Crystal & Symmetry & System & Functional & Lattice constant a [Å] & Length of lattice vector c [Å] & Average distance from the dopant site to its 4 nearest neighbors [Å] & Lattice volume change on a per-atom basis [%] \\
\hline
wurtzite InN & P63mc & Y substituting for In, 1 in 24 & r2SCAN & 3.558 & 5.722 & 2.240 & 0.630 \\